First-principles data

r2SCAN+SOC predicts that In2Se (space group Cmcm) has a density of states within about 0.2 eV of the Fermi level of 0.217 states/eV per atom.